Simulation summary

At the r²SCAN level, the Ta_Cu-H_i pair in Cu [No. 225] (108-site supercell) (remark: not checked against measurements) shows an Eb of the most stable configuration found (Eb > 0 for attraction) of 0.053 eV.
At the GGA-PBEsol level, polar orthorhombic (Pca2_1) ZrO2, Ta on 12.5% of cation sites, compensating cation vacancies on 3.12% of cation sites (stress-free, one quasi-random Zr27Ta4O64 cell, single domain, axis 1 the long one and 3 along the polarization as counted from fluorite) (remark: not checked against measurements) shows a piezoelectric constant e33 of -1.77 C/m², a piezoelectric constant e31 of -1.78 C/m², a piezoelectric constant e32 of -1.78 C/m², a piezoelectric constant e15 of -0.25 C/m² and a piezoelectric constant e24 of 0.87 C/m².
According to RPBE-D3//r2SCAN+rVV10, GaMe3 adsorbed on Ge(100)-(2×1), with one H on each dimer atom (coverage 0.78 per nm², reacted: split into GaC2H6 (on Ge) and CH3 (on Ge), 1 Ga-C bond opened) (remark: not checked against measurements; other products may be lower) has a ΔE_ads, reactive, from the gas phase (exothermic < 0) of -0.52 eV.
At the r2SCAN-D4//ωB97X-D3(BJ) level, H-atom loss on electron ionization of gaseous SiH2(OH) (products: SiH(OH)⁺ + H + 2 e⁻) (remark: not checked against measurements) shows a thermodynamic threshold (T = 0 K) of 11.08 eV.